Calculated properties

* surface step CH₃N(CH)CH₃* + O* → CH₃N(C)CH₃* + OH* on the (0001) face of ruthenium: harmonic transition-state theory on rev-vdW-DF2 (remark: this method missed its lab check on barriers) lg(k_f/s⁻¹) at 200 °C, site-normalised, unit coverages 1.7, lg(k_f/s⁻¹) at 300 °C, site-normalised, unit coverages 3.8, lg(k_f/s⁻¹) at 400 °C, site-normalised, unit coverages 5.3, 300 °C reverse rate constant per site at unit coverages, log10(k/s⁻¹) 3.4
* reaction Rh(PF3)* → Rh* + PF3* on Rh(111) precovered with 3.0 PF3 per nm², 1.01 nm² of surface per periodic cell: harmonic transition-state theory on optB88-vdW//rev-vdW-DF2 (remark: the same calculation in rev-vdW-DF2 missed its lab check on clean surfaces' barriers; the layer rearranges into a higher form than its reference, and a lower one may exist; no saddle, and the path may rise further) lg(k_fwd/s⁻¹) at 200 °C 7.5, lg(k_fwd/s⁻¹) at 300 °C 8.3, lg(k_fwd/s⁻¹) at 400 °C 8.9, 300 °C reverse rate constant per site at unit coverages, log10(k/s⁻¹) 7.6
* elementary step IrCl₃* + * → IrCl₂* + Cl* on Ir(111): harmonic transition-state theory on r²SCAN+rVV10//rev-vdW-DF2 (remark: the same calculation in rev-vdW-DF2 missed its lab check on barriers; it probably has a faster way to split) lg(k_fwd/s⁻¹) at 200 °C 9.3, lg(k_fwd/s⁻¹) at 300 °C 9.9, lg(k_fwd/s⁻¹) at 400 °C 10.4, log10 γ at 300 °C, γ = reaction probability per gas-surface collision 0.0
* NH₃* + O* → NH₂* + OH* on Mo(110) (10.7 O/nm² precoverage), 1.12 nm² of surface per periodic cell: harmonic transition-state theory on optB88-vdW//rev-vdW-DF2 (remark: the same calculation in rev-vdW-DF2 missed its lab check on clean surfaces' barriers; the layer has a lower arrangement that the search missed; the layer rearranges into a higher form than its reference, and a lower one may exist) lg(k_f/s⁻¹) at 200 °C, site-normalised, unit coverages 0.3, lg(k_f/s⁻¹) at 300 °C, site-normalised, unit coverages 2.4, lg(k_f/s⁻¹) at 400 °C, site-normalised, unit coverages 3.9, 300 °C reverse rate constant per site at unit coverages, log10(k/s⁻¹) 5.0
* formation of N(CH₃)₂* and an adsorbed hydrogen atom from HN(CH₃)₂* on silicon-terminated C49-type TiSi₂(021) (Miller indices for a < c < b): harmonic transition-state theory on r²SCAN+rVV10//rev-vdW-DF2 (remark: the same calculation in rev-vdW-DF2 missed its lab check on barriers) lg(k_fwd/s⁻¹) at 200 °C 4.6, lg(k_fwd/s⁻¹) at 300 °C 6.0, lg(k_fwd/s⁻¹) at 400 °C 7.0, 300 °C reverse rate constant per site at unit coverages, log10(k/s⁻¹) 0.7, log10 γ at 300 °C, γ = reaction probability per gas-surface collision -0.9